Computed values

* W2TiIrO8 [Cmm2, orthorhombic]: DFT (r2SCAN) density 9.229 g/cm³, mean distance to the nearest neighbour 1.951 Å, lattice constant a 6.748 Å, lattice constant b 6.799 Å, lattice constant c 5.771 Å, mean distance from the Ti site to its 6 nearest neighbours 1.999 Å
* SeS2 [C2, monoclinic], at 1 gigapascals: PBE+D3(BJ) volume 22.3 Å³/atom
* HgZnSSe [R3m, rhombohedral]: DFT (PBE) volume 25.1 Å³/atom
* Rh2Co3Cu3Al8 [Pmm2, orthorhombic], under +2.25% shear between [100] and [010]: DFT (PBEsol) mean distance to the nearest neighbour 2.473 Å, shortest distance from Co to its first shell of neighbours 2.431 Å, longest distance from Co to its first shell of neighbours 2.502 Å
* LiRh [P-6m2, hexagonal]: DFT (PBEsol) density of states within about 0.2 eV of the Fermi level 0.764 states/eV per atom, mean Fermi velocity 4.361 10⁵ m/s
* epsilon-FeSi [P213, cubic]: DFT (PBEsol) volume 10.7 Å³/atom
* In4LiF5 [R-3m, rhombohedral]: r2SCAN+D4 calculated band gap 0.00 eV
* Nb9Os4Fe2 [Cmm2, orthorhombic]: DFT (PBE) largest spin moment on one atom 1.210 μB